Computed values

PBE+D3 gives ordered Ga0.2Al0.8As (space group I-4, #82) (remark: doubtful: it includes the strain energy of another functional's geometry) a formation energy of -0.46 eV per atom.

revPBE predicts that MgZn2O3 (space group Imm2, #44) (remark: doubtful: it includes the strain energy of another functional's geometry) has a formation energy of -1.67 eV per atom.

MACE-MPA-0 (machine-learned potential) predicts that PbSb2O6-type CaSb2O6 (space group P-31m) has a formation energy of -2.09 eV per atom.

PET-OMAD-S (machine-learned potential) gives Zr2CAl MAX phase (space group P6_3/mmc, #194) a formation energy of -0.72 eV per atom.

GGA-PBE gives ordered WS1.5Se0.5 (space group Pm, #6) (remark: doubtful: it includes the strain energy of another functional's geometry) a formation energy of -0.74 eV per atom.

GGA-PBEsol predicts that La2In9Ga3 (space group Cm) has a formation energy of -0.30 eV per atom.

GGA-PBE gives MgAu2TiGe2 (space group R3m, #160) (remark: doubtful: it includes the strain energy of another functional's geometry) a formation energy of -0.24 eV per atom.

SevenNet-0 (machine-learned potential) gives ordered Sn0.5Si0.5O2 (space group C2, #5) a formation energy of -2.03 eV per atom.